Compound; Space group; System; Method; Electron affinity [eV]
Hg4CdSeTe4 (010); Imm2; 4.6 Å thick layer; HSE06 hybrid DFT; 3.81
AuRb2Cl (10-10); R-3m; 6.8 Å thick layer; r²SCAN+D3(BJ); 2.91
SrO2; Cmcm; (100) surface, 10.3 Å film; r²SCAN+D3(BJ); 1.25
BeHgZnS3; Imm2; (100) surface, 5.6 Å film; HSE06 hybrid DFT; 3.74